Computed values

r²SCAN predicts that Sr$_2$Pd$_5$Sb$_3$ [Ibam] has an average QTAIM charge of Sr of 1.44 e, an average QTAIM charge of Pd of -0.59 e and an average QTAIM charge of Sb of 0.02 e.